Simulation summary

At the PBEsol level, fcc Ca shows an electrons' mean free path at 300 K of 16.06 nm.

According to PBEsol, AlB2-type NbB2 (P6/mmm) has an electrons' mean free path at 300 K of 7.689 nm.

At the PBEsol level, rock-salt ScP shows an electrons' mean free path at 300 K of 30.55 nm.

At the PBEsol level, PtIn<sub>2</sub> (No. 225) shows an electrons' mean free path at 300 K of 17.23 nm.